Simulation summary

At the rev-vdW-DF2//r²SCAN+rVV10 level, the reaction [CH3O3S]* + Mo(CO)6 → [CH3O3S]Mo(CO)5* + CO at a full inhibitor layer of methanesulfonic acid (bound by MeSO3H → CH3SO3* + ½ H2; 5.6 per nm²) on clean (100) surface of TiN (cell footprint 1.78 nm²) (remark: not checked against measurements) shows a transition-state energy (relative to the separated reactants) of 1.24 eV, an activation barrier (from the adsorbed state) of 1.53 eV, a reaction energy (from the separated reactants to the adsorbed products) of 0.89 eV and a reaction energy (from the separated reactants to the separated products) of 0.90 eV. According to transition-state theory on optB88-vdW//r²SCAN+rVV10, the reaction Cl* + MoF6 → F* + MoF5Cl on β-Si3N4(0001) with 6.0 Cl and 6.0 NH per nm² (1.50 nm² cell, gas at 10 Pa) (remark: r2SCAN+rVV10 missed its lab check on sticking probabilities; with estimated vibrations) has a log10 of the net rate per site in s⁻¹, ignoring competing reactions (150 °C) of -18.3, a log10 of the net rate per site in s⁻¹, ignoring competing reactions (250 °C) of -14.9, a log10 of the net rate per site in s⁻¹, ignoring competing reactions (350 °C) of -12.5 and a log10 of the net rate per site in s⁻¹, ignoring competing reactions (450 °C) of -10.8. At the r²SCAN+rVV10 level, H2 adsorbed on AlN(0001), with NH2 on three in four of the top Al atoms and NH3 on the rest, carrying the product of Ru(chd)(CO)3 → Ru(chd)(CO)2* + CO (cell footprint 1.00 nm²) (remark: the polar slab has an unscreened field) shows a shortest distance from the molecule's H to the surface's Ru of 1.83 Å, an elongation of the molecule's most stretched H-H bond on adsorption of 9 % and a net Bader charge of the adsorbed molecule of 0.00 e. At the transition-state theory on HSE06-D3(BJ)//r²SCAN+rVV10 level, the reaction O-H* + MoO2Cl2 → O-MoO2Cl* + HCl at a full inhibitor layer of aniline (bound by aniline + NH2* → C6H6N* + NH3; 3.8 per nm²), less one molecule per cell, on aminated monoclinic HfO2(001), with 3.8 bridging NH2 and 3.8 bridging OH per nm² (1.06 nm² cell, gas at 10 Pa) (remark: not checked against measurements; from a constrained structure, not a true saddle; the slab has a lower form; the true top may be higher; with estimated vibrations) shows a log10 of the net rate per site in s⁻¹, ignoring competing reactions (250 °C) of -1.7, a log10 of the net rate per site in s⁻¹, ignoring competing reactions (400 °C) of -0.4 and a log10 of the net rate per site in s⁻¹, ignoring competing reactions (550 °C) of -0.4. According to transition-state theory on optB88-vdW//r²SCAN+rVV10, the reaction Ru(acac)3 → C15H20O6Ru* + H* (by C-H scission; Ru(acac)3 = tris(acetylacetonato)ruthenium) at a full inhibitor layer of bis(dimethylamino)dimethylsilane (bound by SiMe2(NMe2)2 → SiC6H17N2* + ½ H2; 1.9 per nm²), less one molecule per cell, on bare Ru(0001) (1.57 nm² cell, gas at 10 Pa) (remark: not checked against measurements; from a constrained structure, not a true saddle; the top may be a constrained point on the way into the layer; with estimated vibrations) has a log10 of the net rate per site in s⁻¹, ignoring competing reactions (150 °C) of 0.2, a log10 of the net rate per site in s⁻¹, ignoring competing reactions (250 °C) of 0.8 and a log10 of the net rate per site in s⁻¹, ignoring competing reactions (350 °C) of 0.1. At the transition-state theory on optB88-vdW//r²SCAN+rVV10 level, the reaction MoOF4 → MoOF3* + F* at a full inhibitor layer of butanethiol (bound by BuSH → C4H9S* + ½ H2; 6.1 per nm²) on W (110), bare (1.48 nm² surface unit cell, gas-phase pressure of 10 Pa) (remark: not checked against measurements; from a constrained structure, not a true saddle; the top may be a constrained point on the way into the layer; with estimated vibrations) shows a log10 of the reverse rate constant in s⁻¹ (400 °C) of -5.9 and a log10 of the reaction probability per collision (400 °C) of -10.6. At the transition-state theory on rev-vdW-DF2//r²SCAN+rVV10 level, the reaction Hf(OiPr)4 → C12H27HfO4* + H* (by C-H scission; Hf(OiPr)4 = tetraisopropoxohafnium) at a full inhibitor layer of acetic acid (bound by AcOH → C2H3O2* + ½ H2; 6.7 per nm²) on Cu (111), bare (1.48 nm² surface unit cell, gas-phase pressure of 10 Pa) (remark: not checked against measurements; a product has no bond to the surface, and might desorb; the inhibitors move aside, over an unknown barrier; with estimated vibrations) shows a log10 of the reverse rate constant in s⁻¹ (250 °C) of 4.1. At the HSE06-D3(BJ)//r²SCAN+rVV10 level, the reaction Si-H* + Ru(tmm)(CO)3 → Si-Ru(CO)3(tmm·H)* (Ru(tmm)(CO)3 = tricarbonyl(trimethylenemethane)ruthenium) on dimerized Si(100)-(2×1) slab bearing one OH per dimer along one side of the row and one H per dimer along the other (cell footprint 1.18 nm²) (remark: r2SCAN+rVV10 missed its lab check on barriers; from a constrained structure, not a true saddle) shows an activation barrier (from the adsorbed state) of 1.70 eV and a transition-state energy (relative to the separated reactants) of 1.08 eV. At the optB88-vdW//r²SCAN+rVV10 level, H2 adsorbed on Cu2O(100) with 5.6 bridging OH per nm² (a model of copper's native oxide), carrying the product of Ru(cymene)(chd) → C16H21Ru* + H* (by C-H scission, and then H2O leaves to the gas, taking the surface's OH with it) (cell footprint 1.43 nm²) (remark: not checked against measurements; the precursor's own reaction is doubtful) shows a molecular adsorption energy (negative if bound) of -0.13 eV. According to transition-state theory on ωB97M-V//r²SCAN+rVV10, the reaction MoH2(C5H5)* + H2 → MoH3* + CpH on hydroxylated monoclinic ZrO2(-111), with 4.5 bridging OH per nm², carrying the product of O-H* + MoCp2H2 → O-MoH2(C5H5)* + CpH (1.33 nm² cell, gas at 10 Pa) (remark: not checked against measurements; the saddle covers only part of the step) has a Arrhenius activation energy of the reaction from the adsorbed state (250 °C) of 0.79 eV, a log10 of the rate constant of the reaction from the adsorbed state in s⁻¹ (250 °C) of 2.8, a log10 of the reverse rate constant in s⁻¹ (250 °C) of 10.3 and a log10 of the reaction probability per collision (250 °C) of -13.6. At the ωB97M-V//r²SCAN+rVV10 level, the reaction Mo(PhEt)(PhEt·H)* + H2 → Mo(PhEt·H)(H2)* + PhEt (with the co-reactant's H-H bond parted) on methylated amorphous SiO2 (a model of SiOCH), with 2.8 Si-CH3 and 1.4 OH per nm², carrying the product of O-H* + Mo(PhEt)2 → O-Mo(PhEt)(PhEt·H)* (cell footprint 1.45 nm²) (remark: not checked against measurements; one patch of a glass that a learned potential made; the precursor's own reaction is doubtful; the slab may have a lower form) shows a reaction energy (from the separated reactants to the adsorbed products) of 0.08 eV, a reaction energy (from the separated reactants to the separated products) of 0.73 eV and a desorption energy of the gaseous product of 0.65 eV. At the transition-state theory on ωB97M-V//r²SCAN+rVV10 level, the reaction Ru(C5H5)(CO)2* + H2 → RuH(C5H5)(CO)2* + H* (with that H on an atom that held the fragment, and then RuC7H6O2 leaves to the gas) on a-Ta2O5 (4.7 OH nm⁻²) holding the O-Ru(C5H5)(CO)2* left by the reaction of dicarbonyl(cyclopentadienyl)ethylruthenium with O-H*, which releases C2H6 (1.27 nm² surface unit cell, gas-phase pressure of 10 Pa) (remark: not checked against measurements; one patch of a glass that a learned potential made; the slab has a lower form) shows a Arrhenius activation energy of the reaction from the adsorbed state (250 °C) of 1.27 eV, a log10 of the rate constant of the reaction from the adsorbed state in s⁻¹ (250 °C) of -0.6, a log10 of the reverse rate constant in s⁻¹ (250 °C) of -1.5, a Arrhenius activation energy of desorption of the gaseous product (250 °C) of 0.96 eV, a log10 of the rate constant of desorption of the gaseous product in s⁻¹ (250 °C) of 9.5 and a log10 of the reaction probability per collision (250 °C) of -13.6. According to transition-state theory on optB88-vdW//r²SCAN+rVV10, the reaction HfCp(NMe2)3 → Hf(C5H5)(NMe2)2* + NMe2* (HfCp(NMe2)3 = (cyclopentadienyl)tris(dimethylamido)hafnium) on clean (100) surface of TiC (1.21 nm² surface unit cell, gas-phase pressure of 10 Pa) (remark: r2SCAN+rVV10 missed its lab check on sticking probabilities; a higher saddle may lie on the way; crowded by its periodic images; the product can fall back, so it assumes a further step that takes 1 s; the saddle covers only part of the step; the saddle may be that of another motion) has a log10 of the net rate per site in s⁻¹, ignoring competing reactions (150 °C) of 0.3, a log10 of the net rate per site in s⁻¹, ignoring competing reactions (250 °C) of -3.6, a log10 of the net rate per site in s⁻¹, ignoring competing reactions (350 °C) of -6.2 and a log10 of the net rate per site in s⁻¹, ignoring competing reactions (450 °C) of -8.0. According to transition-state theory on HSE06-D3(BJ)//r²SCAN+rVV10, the reaction MoCl5 → MoCl4* + Cl* at a full inhibitor layer of butylphosphonic acid (bound by BuPO3H2 + OH* → PC4H10O3* + H2O; 3.4 per nm²) on a-MoO3 surface (4.1 OH nm⁻²) representing the native oxide of molybdenum (1.46 nm² surface unit cell, gas-phase pressure of 10 Pa) (remark: not checked against measurements; a lower path may exist; a structure isn't fully relaxed; from a constrained structure, not a true saddle; its electronic state is in doubt; may be too low, as electrons probably enter the slab's coarsely sampled conduction band; one patch of a glass that a learned potential made; with estimated vibrations) has a log10 of the rate constant of the reaction from the adsorbed state in s⁻¹ (400 °C) of 9.0. At the transition-state theory on r²SCAN+rVV10 level, bis(acetylacetonato)dioxomolybdenum adsorbed on a full inhibitor layer of (dimethylamino)trimethylsilane (bound by SiMe3(NMe2) + H* → SiC3H9* + C2H7N; 2.7 per nm²), less one molecule per cell, on amorphous Al2O3 surface with an OH density of 7.2 nm⁻² (1.11 nm² surface unit cell, gas-phase pressure of 10 Pa) (remark: not checked against measurements; crowded by its periodic images; one patch of a glass that a learned potential made; the slab has a lower form; with estimated vibrations) shows a log10 of the equilibrium fractional coverage by the intact molecule, ignoring reactions (250 °C) of -2.0.